Calculated properties

We ran HSE06 on r2SCAN geometries on a Zn atom (bonded to 4 O at 1.93 to 2.04 Å) in non-crystalline InGaZnO4 formed by cooling at 270 kelvin per picosecond (melt-quench model no. 2, without defects) (remark: such values missed their lab check; a learned potential made the glass) and found that its nuclear quadrupole coupling constant C_Q of ⁶⁷Zn is -23.0 MHz. When a Zn atom (bonded to 3 O at 1.84 to 1.91 Å) in amorphous Ga-Zn oxide (Ga:Zn = 1:5) (defect-free, quenched sample 2) is calculated with LAK on r2SCAN geometries (remark: such values missed their lab check; a learned potential made the glass), the nuclear quadrupole coupling constant C_Q of ⁶⁷Zn is 59.7 MHz. We ran LAK on r2SCAN geometries on a Zn atom (bonded to 4 O at 1.98 to 2.06 Å) in indium zinc oxide (amorphous, 1 In per 2 Zn) (melt-quench model no. 1, without defects) (remark: such values missed their lab check; a learned potential made the glass) and found that its nuclear quadrupole coupling constant C_Q of ⁶⁷Zn is 18.9 MHz. When a Zn atom (bonded to 4 O; 3.30 Å from the defect) at an O vacancy holding one H (charge +1; as H on metal; the missing O was bonded to 2 In and 2 Zn; nearest metals Zn at 1.7 Å, In at 2.5 Å, In at 2.7 Å, Zn at 2.8 Å and Ga at 3.1 Å) in amorphous phase of In-Ga-Zn-O with 5:1:3 cation stoichiometry is calculated with r2SCAN (remark: such values missed their lab check; a learned potential made the glass; includes a lasting rearrangement of the glass), the nuclear quadrupole coupling constant C_Q of ⁶⁷Zn is -22.2 MHz and the quadrupolar asymmetry parameter ηQ is 0.45. When a Zn atom (bonded to 4 O; 3.50 Å from the defect) at an O vacancy holding two H (charge 0; as two H on metals; the missing O was bonded to 2 In and 1 Zn; nearest metals Zn at 1.9 Å, In at 2.0 Å, In at 2.1 Å, In at 3.1 Å and In at 3.4 Å) in indium zinc oxide (amorphous, 1 In per 1 Zn) is calculated with HSE06 on r2SCAN geometries (remark: such values missed their lab check; a learned potential made the glass; includes a lasting rearrangement of the glass), the nuclear quadrupole coupling constant C_Q of ⁶⁷Zn is -27.8 MHz. We ran LAK on r2SCAN geometries on a Zn atom (bonded to 4 O; 2.82 Å from the defect) at interstitial H (charge -1; as H on metal; nearest metals Zn at 1.7 Å, In at 1.9 Å, Zn at 2.6 Å, Zn at 2.8 Å and Zn at 3.2 Å) in amorphous In-Zn oxide (In:Zn = 1:3) (remark: such values missed their lab check; a learned potential made the glass; usually not the lowest form at this charge) and found that its nuclear quadrupole coupling constant C_Q of ⁶⁷Zn is 25.5 MHz. When a Zn atom (bonded to 4 O; 3.10 Å from the defect) at interstitial H (charge -1; as H on metal; nearest metals Zn at 1.7 Å, Zn at 1.7 Å, Zn at 2.8 Å, Ga at 2.8 Å and Zn at 3.1 Å) in gallium zinc oxide (amorphous, 1 Ga per 2 Zn) is calculated with LAK on r2SCAN geometries (remark: such values missed their lab check; a learned potential made the glass; usually not the lowest form at this charge), the nuclear quadrupole coupling constant C_Q of ⁶⁷Zn is -24.3 MHz. When a Zn atom (bonded to 5 O; to 4 O without the defect; 3.60 Å from the defect) at an O vacancy holding two H (charge 0; as two H on metals; the missing O was bonded to 3 In; nearest metals In at 2.0 Å, In at 2.4 Å, In at 2.5 Å, In at 2.6 Å and In at 3.1 Å) in amorphous phase of In-Ga-Zn-O with 5:1:6 cation stoichiometry is calculated with HSE06 on r2SCAN geometries (remark: such values missed their lab check; a learned potential made the glass; includes a lasting rearrangement of the glass), the nuclear quadrupole coupling constant C_Q of ⁶⁷Zn is 14.5 MHz.